Computed values

transition state of the gas-phase protolysis MnCp2 + HI → MnCpI + CpH, sextet path | ωB97X-D3(BJ) | breaking manganese–carbon bond distance 2.33 Å | Mn–C Mayer BO (bond being broken) 1.16 | breaking hydrogen–iodine bond distance 1.65 Å | H–I Mayer BO (bond being broken) 0.83 | length of the developing manganese–iodine bond 3.04 Å | Mayer bond order of the forming Mn-I bond 0.30